Simulation summary

At the GGA-PBEsol level, Cu2GeSSeTe [P21, #4] shows a VRH shear modulus G of 27.81 GPa, a VRH-averaged elastic modulus E of 73.48 GPa, a ν (Hill average) of 0.321, a polycrystalline P-wave velocity of 4.332 km s⁻¹, an isotropic aggregate VS of 2.223 km s⁻¹ and a ΘD (elastic) of 266.3 K.
According to PET-OMAD-S (machine-learned potential), zincblende MgTe has a VRH shear modulus G of 8.99 GPa, a VRH-averaged elastic modulus E of 25.11 GPa, an elastic constant C11 of 46.70 GPa, an elastic constant C12 of 37.41 GPa, an elastic constant C44 of 13.96 GPa and a maximum zone-centre vibrational frequency of the computational cell of 273.0 cm-1.